DFT results

- zinc-blende GaAs (F-43m), Na on Ga's site, charge -1, spin 1/2, about C3v symmetry, nucleus: As with 3 Ga at 2.40 to 2.41 Å and 1 Na at 2.65 Å, 4.55 Å from the atom with the most spin, mean of 3 alike: r²SCAN on HSE06 geometries (remark: the isotropic part lacks core polarization; in a test radical the isotropic part was over 25% off the all-electron value) Fermi contact hyperfine constant of ⁷⁵As 9.74 MHz, ⁷⁵As anisotropic hyperfine constant b (A∥ = a + 2b) 6.65 MHz